First-principles data

According to r²SCAN, a (10-1)-oriented surface of AgCuF₅ (C2/c) has a surface energy of 0.44 J/m².

According to r²SCAN+rVV10, a (011)-oriented surface of Ag₆Sn₃Ge₃Si₄P₁₂ (Cm) (remark: may be polar) has a surface energy of 1.03 J/m².

At the r²SCAN level, the (021) surface of ScGa7N8 (Cm) shows a surface energy of 1.72 J/m².

At the r²SCAN level, a (111)-oriented surface of Ta₁₃Nb₂ (P4₂/mnm) shows a surface energy of 2.76 J/m².

According to r²SCAN, a (211)-oriented surface of Nb₆IrAl (Pm-3) has a surface energy of 2.53 J/m².

According to r²SCAN+rVV10, a (31-1)-oriented surface of NO₂F (Cc) has a surface energy of 0.16 J/m².

At the r²SCAN level, a (105)-oriented surface of Sr₂CaGa₈ (Immm) shows a surface energy of 0.87 J/m².

At the PBEsol level, a (110)-oriented surface of MoTc₂Si (P4/mmm) shows a surface energy of 2.39 J/m².

At the r²SCAN level, a (011)-oriented surface of VO₂ (Pbcn) shows a surface energy of 0.91 J/m².

According to LDA, a (0001)-oriented surface of HgInPb₃Bi (P-6) has a surface energy of 0.45 J/m².

According to r²SCAN, a (10-11)-oriented surface of WP (P6₃/mmc) has a surface energy of 1.77 J/m².

According to r²SCAN, a (221)-oriented surface of FeNi₂Pt (Cmcm) has a surface energy of 2.22 J/m².

At the r²SCAN level, a (012)-oriented surface of Ni₂GaO₄ (Pmma) shows a surface energy of 1.46 J/m².

At the r²SCAN+rVV10 level, the (101) surface of Li4CuZnGe2 (P-4m2) (another cut) shows a surface energy of 0.99 J/m².

At the r²SCAN level, a (112)-oriented surface of scheelite-type PbMoO₄ shows a surface energy of 0.34 J/m².

At the PBEsol level, a (211)-oriented surface of OsIr₇Al₈ (Pm-3m) shows a surface energy of 2.79 J/m².

According to r²SCAN, a (110)-oriented surface of perovskite BiInO₃ (Pna2₁) has a surface energy of 0.85 J/m².

At the r²SCAN level, a (11-22)-oriented surface of Mo₂SiAs (P-6m2) shows a surface energy of 2.20 J/m².

According to r²SCAN+U, the (101) surface of scheelite-type PbWO4 (I41/a) has a surface energy of 0.33 J/m².

At the r²SCAN+rVV10 level, a (100)-oriented surface of Ag₂Bi₄WO₁₀ (Pc) shows a surface energy of 0.94 J/m².

According to r²SCAN+D4, the (01-1) surface of Ag(C3H4N2)2(BF4) (P-1) has a surface energy of 0.14 J/m².

At the r²SCAN+rVV10 level, a (111)-oriented surface of CuPd₂O₃ (Cccm) shows a surface energy of 1.62 J/m².

According to r²SCAN, the (211) surface of LaRu2Sn2 (P4/nmm) has a surface energy of 1.21 J/m².

According to r²SCAN, the (101) surface of Li5Ni4AlTi2O12 (C2) has a surface energy of 0.94 J/m².

According to r²SCAN, a (11-20)-oriented surface of AuSi₂P₃ (P3m1) has a surface energy of 0.56 J/m².

According to r²SCAN+rVV10, a (010)-oriented surface of Cs₂GeTe₃ (C2/m) has a surface energy of 0.19 J/m².

At the r²SCAN level, a (0001)-oriented surface of Pt₆SbAsTe₂ (R3m) shows a surface energy of 0.11 J/m².

According to r²SCAN+rVV10, a (311)-oriented surface of VTcTe (F-43m) (remark: may be polar) has a surface energy of 1.57 J/m².

According to r²SCAN, a (110)-oriented surface of Cs₄GaAlBi₄ (P2₁/m) has a surface energy of 0.16 J/m².

At the PBEsol level, a (331)-oriented surface of fluorite-type CuAl₂ shows a surface energy of 1.48 J/m².

At the r²SCAN+rVV10 level, a (100)-oriented surface of Sn₂BNSe₂ (P2₁) shows a surface energy of 0.15 J/m².

According to r²SCAN, a (130)-oriented surface of YZr₄N₆ (Cmcm) has a surface energy of 1.56 J/m².